Calculated properties

formula	symmetry	system	method	remark	thermoelectric power at 900 K and a carrier density of 1e+18 cm⁻³ [μV K⁻¹]	thermoelectric power at 900 K and a carrier density of 1e+19 cm⁻³ [μV K⁻¹]	thermoelectric power at 900 K and a carrier density of 1e+20 cm⁻³ [μV K⁻¹]	thermoelectric power at 900 K and a carrier density of 1e+21 cm⁻³ [μV K⁻¹]
parakeldyshite (Na₂ZrSi₂O₇)	-	CB electrons	r²SCAN + SOC	-	-716	-518	-323	-151
MoCr₂Si₆	C222	CB electrons	r²SCAN + SOC	The undoped crystal's own electrons and holes change the coefficient by 10 μV/K or more up to 10¹⁹ per cm³ at 600 K and up to 10²⁰ at 900 K, and the second set's often at heavier doping and lower temperature too. Those values, of which some even have their sign reversed, hang on the gap, and on giving electrons and holes the same relaxation time. HSE06 gives these bands a gap of 1.10 eV	75	15	-274	-189
NaSCN·2H₂O	C2/c	p-type carriers	r²SCAN + SOC	-	772	573	375	179
double perovskite Sr₂ScSbO₆	P2₁/c	p-type carriers	HSE06 + SOC	-	852	654	456	259